First-principles data

the gas-phase dissociative ionization e⁻ + Si(O)Me2 → SiMe2⁺ + O + 2 e⁻ was studied in ωB97M-V//ωB97X-D3(BJ) (remark: not checked against measurements), where its thermochemical threshold energy at 0 K equals 14.27 eV.
LiNi2Si (Fm-3m, #225) was studied in r2SCAN + Boltzmann transport with electron-phonon scattering (remark: this method missed its lab check), where its phonon-limited resistivity at 295 K equals 6.27 μΩ cm and its electron mean free path at 295 K, as ρλ over the phonon-limited resistivity equals 10.1 nm.
Within r2SCAN-D4//PBE0-D3(BJ), the gas-phase reaction SiI → Si + I is found to have a bond dissociation enthalpy at 298 K of 305.2 kJ/mol.
Within r²SCAN, interstitial H in amorphous In-Ga-Zn oxide (In:Ga:Zn = 1:1:4) (charge +1, as a hydroxyl whose O is bonded to Ga at 1.87 Å, Ga at 1.94 Å, with the next O 1.75 Å from H) (remark: a learned potential made the glass; this method's wavenumbers just missed their lab check) is found to have a harmonic O-H stretch wavenumber of 3210 cm-1, a O-H bond length of 0.990 Å and a Bader charge of H of 0.64 e.
a C dangling bond (backed by three Si) with added H near the interface of SiO2 on 4H-SiC(11-20) (0.9 Å into the 4H-SiC from interface 1) was studied in r²SCAN (remark: one site in one model; shallow levels aren't counted; a lower structure may be missing), where its stable charge across the gap of 4H-SiC equals 0.00 e.
Ta(C2H5)(CH3)3Cl* + H* → Ta(CH3)3Cl* + C2H6* on Al-terminated Al3Ta(110) was studied in RPBE//rev-vdW-DF2 (remark: this method puts whole depositions too far uphill), where its reaction energy (each species adsorbed separately) equals -1.97 eV.
The reaction Cl(g) → Cl(surface) on clean p(2×2)-reconstructed Si(100) surface with asymmetric (buckled) dimers after uptake of 6.8 Cl atoms/nm² (1.18 nm² cell) was studied in HSE06//r2SCAN+rVV10 (remark: r2SCAN+rVV10 missed its lab check on metals), where its mean reaction energy (from zero up to this coverage) equals -3.97 eV.
Within B2GP-PLYP-D3(BJ)//ωB97X-D3(BJ), the gas-phase dissociative ionization e⁻ + Ir(SiH3)(CO)2 → Ir(SiH3)(CO) + CO⁺ + 2 e⁻ (remark: not checked against measurements) is found to have a thermochemical threshold energy at 0 K of 16.12 eV.
An O atom (bonded to 2 In and 2 Ga; to 1 In and 2 Ga without the defect; 2.42 Å from the defect) at interstitial H (charge -1; as H on metal; nearest metals Ga at 1.7 Å, Ga at 1.8 Å, Ga at 2.3 Å, Ga at 2.8 Å and In at 3.3 Å) in amorphous In-Ga-O with In:Ga = 1:5 was studied in HSE06 on r2SCAN geometries (remark: such values missed their lab check; a learned potential made the glass; usually not the lowest form at this charge), where its quadrupole coupling C_Q of ¹⁷O equals 3.17 MHz.
the gas-phase dissociation Mg(OEt)2⁺ → Mg(OEt)⁺ + OEt was studied in ωB97M-V//ωB97X-D3(BJ) (remark: not checked against measurements; a structure keeps a stray imaginary mode), where its dissociation energy at 0 K equals 2.24 eV.
A Ga atom (bonded to 4 O; 3.63 Å from the defect) at an O vacancy (charge 0; the missing O was bonded to 1 In and 2 Ga; nearest metals Ga at 1.3 Å, Ga at 1.6 Å, In at 2.2 Å, In at 3.4 Å and Ga at 3.4 Å) in a-InGaZnO (In:Ga:Zn = 1:4:1) was studied in r²SCAN (remark: such values missed their lab check; a learned potential made the glass), where its quadrupole coupling C_Q of ⁷¹Ga equals 13.4 MHz and its field-gradient asymmetry η equals 0.57.
the reaction 4 PtSi(s) + PtCl2(CO)2(g) → 5/2 Pt2Si(s) + SiO2(s) + 2 C(s) + 1/2 SiCl4(g) was studied in rev-vdW-DF2 (remark: this method missed its lab check, putting depositions too far uphill), where its electronic reaction energy equals -7.60 eV, its reaction free energy with each gas at 1 bar (200 °C) equals -6.58 eV, its reaction free energy with each gas at 1 bar (300 °C) equals -6.39 eV and its reaction free energy with each gas at 1 bar (400 °C) equals -6.19 eV.